Formula	Symmetry	Theory	Average DOS within approximately ±0.2 eV of the Fermi level [states/eV per atom]	Spin polarization around the Fermi energy [%]	Maximum atom-resolved spin moment [μB]
trigonal IrCo<sub>4</sub>Ag	P3m1, trigonal	HISS	0.256	-1.10	2.336